DFT results

Y6Ni2Ag (Immm), (011) surface, no spin by r2SCAN => E$_{surf}$ 1.1 J/m^2
Ni3SnO5 (P-31m) by r²SCAN+U+rVV10 => ρ$_{calc}$ 5.05 g/cm³, formation energy with respect to competing phases 302 meV per atom
BaCaGe2O6 (P-1), no spin by r2SCAN => average volume per atom 15 Å^3/atom
Cr1 Rh1 Sn2 (R-3m) by r2SCAN => average volume per atom 19 Å^3/atom
Fe1 In1 O4 Zn1 (P2$_{1}$/c) by r²SCAN+U => ΔH$_{f}$ -1.8 eV atom⁻¹
Co1 Hf1 O3 (P6$_{3}$cm) by r²SCAN+U (remark: the magnetic order is undecided) => magnetic moment per atom 0.2 μ_B/atom
NiW2O7 (P-1) by r²SCAN+U+rVV10 => largest atomic magnetic moment 1.70 μB, magnetization 0.00 T, E(lowest non-FM order) − E(FM) -6 meV per magnetic atom
BC6N (R3m) by r2SCAN => modulus of rigidity 500 GPa, Young's modulus E 1080 GPa
Co4 Eu2 Ge1 P3 (P4mm) by r2SCAN (remark: the magnetic order is undecided) => magnetic moment per atom 0.3 μ_B/atom
Al1 Mn2 Nb1 (Fm-3m), double counting: fixed, bands: pbesol, kelvin: 600 by PBEsol+DMFT at 600 K with a fixed double counting, paramagnetic => energy gap from paramagnetic DMFT 0.0 eV, m*/m$_{band}$ (DMFT) 3.00, Sommerfeld parameter γ per f.u. in dynamical mean-field theory (DMFT) 52.0 mJ/(mol K²), maximum persistent local magnetic moment along one axis in the paramagnetic state (DMFT) 1.60 μB, largest unscreened (instantaneous) local moment along one axis within DMFT 2.50 μB
Hf2 O5 Pd1 (P-1), without spin polarization by r2SCAN => ΔH$_{f}$ -2.9 eV atom⁻¹
zinc-blende MgSe by r²SCAN+rVV10 => average volume per atom 26 Å^3/atom
Fe3 Mn1 Mo4 Si4 (Pm) by r2SCAN => average volume per atom 13 Å^3/atom
Fe1 Ga7 Mn2 N10 (P-4m2) by PBEsol => ΔH$_{f}$ -0.5 eV atom⁻¹
In1 N6 Ta3 (Ia-3) by r2SCAN => magnetic moment per atom 0.0 μ_B/atom
Al4 Ge1 O8 (P2$_{1}$/c) by HSE06 => modulus of elasticity (HSE06) 391 GPa, shear modulus (HSE06) 157 GPa, bulk modulus of elasticity 258 GPa
Cl7 Co1 Fe1 Ho1 (P6$_{3}$mc) by r²SCAN+U+rVV10 (remark: 4f moments left out) => magnetic moment per atom 0.0 μ_B/atom
Ca1 Fe1 In1 (Imma) by r2SCAN => ΔH$_{f}$ -0.3 eV atom⁻¹
Ag1 Fe1 Li1 Nb1 O5 (C2) by r2SCAN => modulus of rigidity 28 GPa, Young's modulus E 77 GPa
PtHf2S5 (C2/m) by r²SCAN+rVV10 => ρ$_{calc}$ 6.67 g/cm³, formation energy with respect to competing phases 34 meV per atom, E$_{coh}$ per atom 5.81 eV atom⁻¹
K2 Se3 Sn2 (Pmmn), (121) surface plane by r²SCAN+rVV10 (remark: perhaps lowered by a distortion) => E$_{surf}$ 0.2 J/m^2
Al1 H4 Na1 (P2$_{1}$/c) by r2SCAN => ρ$_{calc}$ 1.49 g/cm³, E$_{coh}$ per atom 2.52 eV atom⁻¹; vs experimental value: Al1 H4 Na1 (I41/a): density 1.27 g/cm³ (powder, over 98% pure)
Ca2 Sn1 (P-62m) by r2SCAN => modulus of rigidity 25 GPa, Young's modulus E 60 GPa
Co1 Fe1 Nb2 (P4/nmm) by r2SCAN (remark: the magnetic order is undecided) => largest atomic magnetic moment 2.67 μB, magnetization 0.50 T, magnitude of the spin polarisation of the Fermi-level density of states 29 %, E(lowest non-FM order) − E(FM) 2 meV per magnetic atom
Ni5 Zn1 (P6$_{3}$/mcm) by r2SCAN => modulus of rigidity 84 GPa, Young's modulus E 219 GPa
Ag22 Cd14 S9 Zn8 (P-4m2) by r²SCAN+rVV10 => average volume per atom 19 Å^3/atom
Ba1 Ru2 Sb2 (I4/mmm) by r2SCAN => calculated band gap E$_{g}$ 0.0 eV
TiNbCrMnNi (Cm) by r2SCAN (remark: the magnetic order is undecided) => magnetic moment per atom 0.0 μ_B/atom
Ni8Ga7Ge (R3) by r2SCAN => ΔH$_{f}$ -0.4 eV atom⁻¹
AlB2-type NbB$_{2}$ (P6/mmm), (11-22) surface plane by r2SCAN => E$_{surf}$ 2.0 J/m^2
O4 Ti1 Tl4 (C2/m) by r2SCAN => ΔH$_{f}$ -1.6 eV atom⁻¹
Sc2 Si1 (Pnma) by r2SCAN => ΔH$_{f}$ -0.7 eV atom⁻¹